{"formula": "KCo2S2", "sg": "I4/mmm", "xc": "DFT-r2SCAN", "abs(CQ) for Co [MHz]": 15.7, "position of the highest-frequency peak in the cobalt NQR spectrum [MHz]": 3.37, "main component Vzz of the EFG tensor at S [×10²¹ V/m²]": -1.29, "quadrupole asymmetry parameter for sulfur": 0.00, "abs(CQ) for S [MHz]": 2.16, "position of the highest-frequency peak in the sulfur NQR spectrum [MHz]": 1.08}
{"formula": "barium calcium magnesium fluoride Ba₂CaMg₃F₁₂", "sg": "R3̄m, No. 166", "xc": "DFT-r2SCAN", "abs(CQ) for Ca [MHz]": 4.25, "position of the highest-frequency peak in the calcium NQR spectrum [MHz]": 0.912, "main component Vzz of the EFG tensor at Mg [×10²¹ V/m²]": 1.21, "quadrupole asymmetry parameter for magnesium": 0.40, "abs(CQ) for Mg [MHz]": 5.82, "position of the highest-frequency peak in the magnesium NQR spectrum [MHz]": 1.70}
{"formula": "Ba₂Bi₂CuMgF₁₄", "sg": "C2/c, No. 15", "xc": "r2SCAN+U", "abs(CQ) for Bi [MHz]": 164, "position of the highest-frequency peak in the bismuth NQR spectrum [MHz]": 26.2, "main component Vzz of the EFG tensor at Cu [×10²¹ V/m²]": -22.5, "quadrupole asymmetry parameter for copper": 0.06, "abs(CQ) for Cu [MHz]": 120, "position of the highest-frequency peak in the copper NQR spectrum [MHz]": 59.8}
{"formula": "lithium titanium vanadium oxide Li₃TiV₂O₆", "sg": "P1̄, No. 2", "xc": "r2SCAN+U", "abs(CQ) for V [MHz]": 5.08, "position of the highest-frequency peak in the vanadium NQR spectrum [MHz]": 1.08}